Computed values

LDA run on CdHg2S3 (space group I-4m2), neutral S monovacancy (next to 4 Hg), 30-atom cell, from the pure elements (remark: doubtful: it includes the strain energy of another functional's geometry) finished: ΔEf = 2.08 eV
HSE06 run on CaLa2Te3 (space group P-3m1), (10-10) facet, 11.7 Å film (remark: doubtful: it includes the strain energy of another functional's geometry) finished: γ_surf = 0.94 J/m^2
LDA run on AuSb (space group Fm-3m), (1 1 0) facet, 8.0 Å film (remark: doubtful) finished: D(E) averaged from about 0.2 eV below to about 0.2 eV above EF = 0.519 states/eV per atom
LDA run on Cd4ZrTiO8 (space group P222_1) (remark: doubtful: it includes the strain energy of another functional's geometry) finished: formation energy per atom = -2.22 eV per atom